{"compound": "AlN (wurtzite), Sr content 25% and Sn content 25% of cation sites", "system": "zero stress, single Al24Sr12Sn12N48 SQS, homogeneous polarization switching via the nonpolar h-BN-like phase", "method": "LDA", "remark": "not checked against measurements", "ferroelectric switching energy barrier [meV per formula unit]": 239.2, "energy difference between the reversed and initial states at fixed dopant positions [meV per formula unit]": -8.1}
{"compound": "a bilayer of GaSe-type Ga2SSe (S-Ga-Ga-Se from the bottom) in AbbA AbbA stacking", "system": "sites lettered from the bottom, anions in capitals", "method": "HSE06-D3(BJ) on r2SCAN+rVV10 geometries", "remark": "not checked against measurements; sensitive to the layer spacing, which this method didn't relax", "energy difference ΔE from the AbbA BccB stacking order [meV per unit cell]": 98.65}
{"compound": "free-standing θ-Al2O3(-201) slab (C2/m) with 6 cation layers", "system": "2×1 slab supercell, top and bottom each binding 4 H2O per 41 Å² cell, (hkl) in the 11.8 × 2.9 × 5.6 Å setting", "method": "r2SCAN+rVV10", "remark": "the same calculation in HSE06 missed its lab check; some molecules are loosely bound and turn easily; sensitive to the arrangement of H; the k-mesh can miss a band edge", "ionisation energy I from bulk Ev (mean of top and bottom faces) [eV]": 6.96}
{"compound": "H loss from adsorbed AlH(CH3)2 to give Al(CH3)2* and H* on the Al/Sc termination of Al3Sc(111) after preadsorption of 8.6 Br atoms nm⁻²", "system": "supercell area of 1.16 nm²", "method": "harmonic transition-state theory on rev-vdW-DF2", "remark": "this method missed its lab check on clean surfaces' barriers; the layer rearranges into a higher form than its reference, and a lower one may exist; an adsorbed state may be short-lived; the saddle has no imaginary mode on a rigid slab", "log10 kb (s⁻¹ per site, unit coverages) at 300 °C": 7.3}
{"compound": "amorphous Ga-Zn mixed oxide with a molar Ga-to-Zn ratio of 5:1", "system": "Ga atom (bonded to 4 O; 3.53 Å from the defect) at interstitial H (charge -1; as H on metal; nearest metals Zn at 1.7 Å, Ga at 1.7 Å, Ga at 2.6 Å, Ga at 2.6 Å and Ga at 3.3 Å)", "method": "r²SCAN", "remark": "such values missed their lab check; a learned potential made the glass; usually not the lowest form at this charge", "⁷¹Ga C_Q [MHz]": 15.5, "electric field gradient asymmetry parameter": 0.67}
{"compound": "bare cubic TaN(100), distorted", "system": "surface Ta atom (bonded to 5 N, and to N of the adsorbate; 0.6 Å below the adsorbate-free surface's top heavy atom) beside intact adsorbed NMe3, coverage 0.65 per nm²", "method": "r2SCAN on r2SCAN+rVV10 geometries", "remark": "the thin slab distorts; the surface is metastable, as it has a lower form", "net Bader charge of the tantalum atom in the ground state [e]": 1.89, "q_Bader(Ta) with the core hole (hole charge included) [e]": 1.40}
{"compound": "reaction of the H2F3⁻ anion with Si(OH)F2–OSi(OH)3 (model compound for SiO2) that cleaves the Si–O linkage in water", "system": "extra explicit waters: 3, etchant: 1 M, mechanism: associative", "method": "PBE0-D3(BJ)/SMD//B3LYP-D4", "remark": "this method missed its lab check", "overall free-energy barrier ΔG‡ (25 °C, largest climb from the reactants or any earlier minimum) [kJ mol⁻¹]": 31.7, "log10 of the Eyring rate constant per bond (s⁻¹) at 25 °C and 1 M etchant": 7.2}
{"compound": "alpha-SnO", "space_group": "P4/nmm", "system": "vacancy of O next to interstitial H, charge +1", "method": "r²SCAN", "remark": "such values missed their lab check; the H fills the vacancy", "initial-state O 1s core-level binding-energy shift relative to the perfect crystal, averaged over 4 atoms 2.6 Å from the defect center [eV]": 0.30, "initial-state O 1s core-level binding-energy shift relative to the perfect crystal, averaged over 4 atoms 3.8 Å from the defect center [eV]": 0.27}